## hexagonal BN, H at an interstitial site adjacent to a N antisite on the B site (H_i–N_B)
HSE06 results
remark: at or just beyond a band edge in HSE06
transition level ε(2+/+) measured from the VBM: -0.18 eV
transition level ε(2+/+) measured down from the CBM: 5.73 eV